Calculated properties

According to r2SCAN molecular dynamics, the recoil ejection of F from the surface of F-terminated Si(111) (one F per surface Si atom) (kick along the outward normal to the F atom, which has 1 F-Si bond to the surface and is outermost, 1.15 nm² cell at 0 K) (remark: this method missed its lab check on differences between elements' cohesive energies; from the kinematics of one elastic head-on hit from behind, so not a sputtering threshold) has a He ion energy at which the maximum energy transfer equals the threshold recoil energy of 11.6 eV, a Ne ion energy at which the maximum energy transfer equals the threshold recoil energy of 6.66 eV, an Ar ion energy at which the maximum energy transfer equals the threshold recoil energy of 7.62 eV, a Kr ion energy at which the maximum energy transfer equals the threshold recoil energy of 11.0 eV, a Xe ion energy at which the maximum energy transfer equals the threshold recoil energy of 15.1 eV and a threshold incident electron energy E_th for knock-on ejection of 54.7 keV.